First-principles data

Task: estimate the PBEsol result for Pt2ReTi3 [No. 123].
Answer: lowest optical phonon frequency at Γ (imaginary shown as negative) 80.07 cm⁻¹

Task: estimate the LDA result for InBa3O [No. 221].
Answer: lowest optical phonon frequency at Γ (imaginary shown as negative) 31.77 cm⁻¹

Task: estimate the r2SCAN result for InNi4Lu [No. 216].
Answer: lowest optical phonon frequency at Γ (imaginary shown as negative) 121.5 cm⁻¹

Q: What does PBEsol give for Li3PSe3S [No. 8]?
A: The lowest optical phonon frequency at Γ (imaginary shown as negative) is 51.61 cm⁻¹, the mean electronic dielectric constant ε∞ is 5.181 and the zero-frequency electronic refractive index (directional average) is 2.276.

Q: What does HSE06 give for Cu2SiSe3 [No. 9]?
A: The lowest optical phonon frequency at Γ (imaginary shown as negative) is 51.09 cm⁻¹.

Q: What does r2SCAN give for Hf2Mg2AsP3 [No. 6] (at p = 6 GPa)?
A: The lowest optical phonon frequency at Γ (imaginary shown as negative) is 67.63 cm⁻¹.

Q: What does PBEsol give for GaNiV4 [No. 65]?
A: The lowest optical phonon frequency at Γ (imaginary shown as negative) is 17.50 cm⁻¹.

Task: estimate the SevenNet-0 (machine-learned potential) result for SrBi2ZrO6 [R3].
Answer: lowest optical phonon frequency at Γ (imaginary shown as negative) 67.04 cm⁻¹